DFT results

| Formula | Space group | Case | Method | Remark | Result |
|---|---|---|---|---|---|
| clean NiSi(010) (Pnma setting, b the shortest axis) | - | surface Si atom (bonded to 4 Ni and Si, and to B of the adsorbate; 0.1 Å above the adsorbate-free surface's top heavy atom) beside reacted BF3 (split into BF2 (on Si) and F (on Si)), coverage 0.89 per nm² | r²SCAN+rVV10 | the thin slab distorts; the surface is metastable, as it has a lower form; other products may be lower | shortest Si–Ni bond 2.27 angstrom; d_max(Si–Ni) 2.45 angstrom; bond distance R(Si–Si) 2.47 angstrom; substrate–adsorbate bond distance d(Si–B) 2.03 angstrom |
| clean Ru(0001) surface | - | surface Ru atom (bonded to H and 9 Ru, and to Si of the adsorbate; 0.1 Å above the adsorbate-free surface's top heavy atom; one of 2 alike) beside reacted SiH2(NMe2)2 (split into C4H13N2Si (on Ru) and H (on Ru)), coverage 0.99 per nm² | RPBE ΔSCF on r²SCAN+rVV10 geometries | its lab check passed, but had no case like this; other products may be lower | E_B(Ru 3d5/2) (E_F = 0, calibrated to one experimental line) 279.64 eV; Ru 3d5/2 chemical shift referenced to the substrate's own Ru 3d5/2 line -0.36 eV |
| the reaction TiHCpCl2* + H* → TiCpCl2* + H2* on Al-terminated γ-TiAl(110) | - | - | harmonic transition-state theory on r²SCAN+rVV10//rev-vdW-DF2 | the same calculation in rev-vdW-DF2 missed its lab check on barriers; the energy of spin polarization is rev-vdW-DF2's; only an estimate, as no saddle converged; the slab's lower magnetic state isn't used | log10 k_fwd (s⁻¹ per site, unit coverages) at 200 °C 2.0; log10 k_fwd (s⁻¹ per site, unit coverages) at 300 °C 3.9; log10 k_fwd (s⁻¹ per site, unit coverages) at 400 °C 5.3; log10(k_rev/s⁻¹) at 300 °C, per site at unit coverages 9.3 |
| the gas-phase dissociation W(CO)(N2) → W(CO) + N2 | - | - | B2GP-PLYP-D3(BJ)//ωB97X-D3(BJ) | not checked against measurements; a ground state's spin is unsure | bond dissociation energy (BDE) at 0 K 0.85 eV |
| the gas-phase abstraction SnCl4 + SiH3 → SnCl3 + SiH3Cl | - | - | PW6B95-D3(BJ)//ωB97X-D3(BJ) | - | ΔH_rxn at 298 K -117.4 kJ/mol |
| Au adatom defect in free-standing monolayer WSe2 (2H phase) | - | - | rev-vdW-DF2 | - | most stable charge state for E_F at midgap 0.00 e |
| diamond-cubic Ge | Fd-3m, no. 227 | substitutional As impurity (As_Ge), charge +1, no free-carrier scattering | r²SCAN + T-matrix and Boltzmann transport | this method missed its lab check on dopants that give free carriers | lattice thermal conductivity (LTC) with 1 × 10^17 defects/cm^3 at room temperature 60.4 W/m·K; k_L (300 K, defect conc. 1e18 cm⁻³) 60.4 W/m·K; κ_L at room temperature with 1 × 10¹⁹ defects/cm³ 60.1 W/m·K; κ_L at room temperature with 1 × 10²⁰ defects/cm³ 57.9 W/m·K; phonon thermal conductivity at room temperature and a defect density of 1 × 10²¹ cm⁻³ 47.4 W/m·K |
| gas-phase ion-pair formation e⁻ + Hf(NMe2)3(OMe) → Hf(NMe2)3⁺ + OCH3⁻ + e⁻ | - | - | PBE0-D3(BJ)//ωB97X-D3(BJ) | not checked against measurements | thermochemical threshold E_th(0 K) 8.91 eV |